DFT results

Crystal	Space group	Functional	Cell volume per atom [A^3/atom]
Ag2CuNTe4	P-42c	r2SCAN meta-GGA	25.4